Calculated properties

crystal & space group & system & method & remark & bulk modulus K [GPa] \\
\hline
Ti2FeIr2PdAl2 & P-4m2 & - & HSE & doubtful: the result may have an error that comes from the set-up or the analysis & 111 \\
PbSr$_3$H$_2$ & Cmcm & - & HISS & - & 29 \\
double perovskite WZnBa$_2$O$_6$ & - & - & PET-OMAD-S+D3(BJ) (machine-learned potential) & - & 144 \\
CoPtAs & F-43m & on the lattice of CoNiAs & GGA-PBEsol & - & 381 \\
Pt$_3$Co$_4$Ni$_3$ & P3m1 & - & EAM (force field) & - & 186 \\
Cu$_6$Ni & C2/m & - & EAM (force field) & - & 135 \\
In$_5$PdY$_3$ & P$\bar{6}$2m & - & MACE-MPA-0 (machine-learned potential) & - & 61 \\
Sc$_2$KRbAs$_2$O & I4mm & - & SevenNet-l3i5 (machine-learned potential) & - & 35 \\